hydrogen interstitial in low-density a-InGaZnO4 with a density of 5.53 g cm⁻³, model 8 (168 atoms/cell), Fermi level at EC, reservoir ½H2 / DD-PBE0 (remark: a learned potential made the glass; the activation energy is too high, to judge by measurements) / sum of the lowest formation energy and the long-range migration barrier, charge +1: 0.90 eV
interstitial H in amorphous In-Sn oxide (In:Sn = 5:1), mean over samples, Fermi level at the conduction band minimum, against ½H2 / r2SCAN (remark: a learned potential made the glass; the activation energy is too high, to judge by measurements on In-Ga-Zn oxides) / sum of the lowest formation energy and the long-range migration barrier, charge +1: -0.52 eV